Computed values

Formula  Symmetry  Case  Functional  Result  expt.
Pt5Al3  Pbam  -  r²SCAN  crystal density 15.09 g/cm^3; energy relative to competing phases -3 meV/atom; cohesive energy 5.86 eV per atom; density of states at the Fermi energy 0.29 per eV per atom  density 15.342 g/cm³ (X-ray)
monoclinic BeHfSiTa  P21/m  -  r²SCAN  crystal density 11.01 g/cm^3; cohesive energy 6.33 eV per atom; density of states at the Fermi energy 0.376 per eV per atom  -
tetragonal Ca5Ni3  I4/mcm  -  r²SCAN  crystal density 3.17 g/cm^3; energy relative to competing phases 93 meV/atom; cohesive energy 3.05 eV per atom; density of states at the Fermi energy 0.61 per eV per atom  -
Ho3AlC3  Pmma  -  r²SCAN  crystal density 7.58 g/cm^3; energy relative to competing phases -8 meV/atom; density of states at the Fermi energy 0.28 per eV per atom  -
Ba(OCN)I  Pnma  -  r²SCAN  crystal density 4.26 g/cm^3; energy relative to competing phases 45 meV/atom; cohesive energy 5.25 eV per atom  -
cubic Ga16Os7Zr6  Fm-3m  -  MS2  crystal density 10.66 g/cm^3; density of states at the Fermi energy 0.41 per eV per atom  -
tetragonal AlGeNi6  P4/mmm  -  r²SCAN  crystal density 8.54 g/cm^3; energy relative to competing phases -1 meV/atom; cohesive energy 4.74 eV per atom; density of states at the Fermi energy 0.64 per eV per atom  -
monoclinic AgCdGaS3  Cm  -  r2SCAN+rVV10  crystal density 4.75 g/cm^3; energy relative to competing phases 30 meV/atom; cohesive energy 3.44 eV per atom  -
rhombohedral CaHfN2  R-3m  -  r²SCAN  crystal density 7.89 g/cm^3; energy relative to competing phases -187 meV/atom; cohesive energy 6.35 eV per atom  -
orthorhombic Al4CoGd  Cmcm  -  r²SCAN  crystal density 5.23 g/cm^3; energy relative to competing phases 29 meV/atom; cohesive energy 4.33 eV per atom; density of states at the Fermi energy 0.33 per eV per atom  -
monoclinic MnNaO6WY  P21  -  r2SCAN+U  crystal density 6.24 g/cm^3  -
rhombohedral Na4O6  R3c  no spin  r²SCAN  crystal density 2.66 g/cm^3; cohesive energy 3.08 eV per atom; density of states at the Fermi energy 1.337 per eV per atom  -
orthorhombic AgF2  -  -  r²SCAN  crystal density 5.79 g/cm^3; energy relative to competing phases -67 meV/atom; cohesive energy 2.85 eV per atom  density 5.942 g/cm³ (orthorhombic)
Ti4GaC2  Cmcm  -  r²SCAN  crystal density 5.21 g/cm^3; energy relative to competing phases 36 meV/atom; cohesive energy 6.06 eV per atom; density of states at the Fermi energy 0.50 per eV per atom  -
white P  P-1  -  r2SCAN+rVV10  crystal density 1.97 g/cm^3; energy relative to competing phases 173 meV/atom; cohesive energy 3.38 eV per atom  density 1.88 g/cm³ (white, β); P (phase not stated): cohesive energy 3.43 eV per atom (0 K)
B1 CaS  -  -  r²SCAN  crystal density 2.59 g/cm^3; energy relative to competing phases -399 meV/atom; cohesive energy 4.98 eV per atom  density 2.602 g/cm³ (oldhamite, X-ray), cohesive energy 4.85 eV per atom (rock-salt)
NiMnSc2O6  R3  -  r2SCAN+U  crystal density 4.74 g/cm^3; energy relative to competing phases 42 meV/atom  -
cubic Cs2F6NaTl  Fm-3m  -  r²SCAN  crystal density 5.55 g/cm^3; energy relative to competing phases -37 meV/atom; cohesive energy 3.67 eV per atom  -
AgZn2GaSe4  I-42m  -  r²SCAN  crystal density 5.45 g/cm^3; energy relative to competing phases 9 meV/atom; cohesive energy 3.03 eV per atom  -
antimonselite (Sb2Se3)  -  -  r2SCAN+rVV10  crystal density 5.74 g/cm^3; energy relative to competing phases -51 meV/atom; cohesive energy 3.03 eV per atom  density 5.81 g/cm³ (orthorhombic, 298 K), cohesive energy 2.82 eV per atom (heats of formation)
Sc4AgAl3  Pmmm  -  r²SCAN  crystal density 3.92 g/cm^3; energy relative to competing phases 10 meV/atom; cohesive energy 4.14 eV per atom; density of states at the Fermi energy 0.66 per eV per atom  -
monoclinic Ag6Al  C2/m  -  r²SCAN  crystal density 9.44 g/cm^3; energy relative to competing phases 27 meV/atom; cohesive energy 2.99 eV per atom; density of states at the Fermi energy 0.26 per eV per atom  -
LiTa3O8  C2/c  -  r²SCAN  crystal density 8.18 g/cm^3; energy relative to competing phases -10 meV/atom; cohesive energy 7.05 eV per atom  -
orthorhombic B2CoTa2  Immm  -  r²SCAN  crystal density 13.43 g/cm^3; energy relative to competing phases 29 meV/atom; cohesive energy 7.30 eV per atom; density of states at the Fermi energy 0.38 per eV per atom  -
alpha-LiMgP  -  -  r²SCAN  crystal density 1.92 g/cm^3; energy relative to competing phases 370 meV/atom; cohesive energy 2.76 eV per atom  -
cubic CoFe7  Im-3m  -  r²SCAN  crystal density 8.09 g/cm^3; energy relative to competing phases 8 meV/atom; cohesive energy 4.73 eV per atom; density of states at the Fermi energy 0.74 per eV per atom  -
monoclinic AlN3SiSr  Cc  -  r²SCAN  crystal density 4.18 g/cm^3; energy relative to competing phases 5 meV/atom; cohesive energy 5.54 eV per atom  AlN3SiSr (orthorhombic, Cmc21): density 4.145 g/cm³ (calculated from X-ray cell)
RbZnScTe3  Cmcm  -  r2SCAN+rVV10  crystal density 5.05 g/cm^3; energy relative to competing phases -13 meV/atom; cohesive energy 3.55 eV per atom  -
CaLaCrTiO6  Pc  -  r2SCAN+U  crystal density 5.40 g/cm^3; energy relative to competing phases 2 meV/atom  -
Cu2HgGeSe2S2  Fmm2  -  r²SCAN  crystal density 6.01 g/cm^3; cohesive energy 3.22 eV per atom  -
loellingite As2Fe  -  -  r²SCAN  crystal density 7.59 g/cm^3; energy relative to competing phases -43 meV/atom; cohesive energy 3.60 eV per atom  density 7.4 g/cm³ (loellingite)
BiCo2O6  P-31m  -  r2SCAN+U  crystal density 7.65 g/cm^3; energy relative to competing phases 99 meV/atom; density of states at the Fermi energy 0.58 per eV per atom  -